Simulation summary

Zn3MgSe3Te (Pmm2, no. 25) by r2SCAN -> E_form -0.91 eV per atom
HfZrCSe (P63mc) by r2SCAN -> E_form -1.38 eV per atom